{"compound": "YPdAs", "space_group": "P6_3mc, no. 186", "method": "HSE06", "remark": "without LO-TO splitting", "highest zone-center phonon [cm⁻¹]": 214}
{"compound": "LaAuSO2", "space_group": "P2_1, no. 4", "system": "(001) biaxial strain, ε = -2.4%", "method": "HSE06", "remark": "without LO-TO splitting", "highest zone-center phonon [cm⁻¹]": 625}
{"compound": "scandium tantalate", "space_group": "I-4m2, no. 119", "system": "-2.25% [001] uniaxial strain", "method": "r2SCAN", "remark": "without LO-TO splitting", "highest zone-center phonon [cm⁻¹]": 696}
{"compound": "V5Fe", "space_group": "Cmmm, no. 65", "method": "MACE-MPA-0 (machine-learned potential)", "remark": "without LO-TO splitting", "highest zone-center phonon [cm⁻¹]": 280}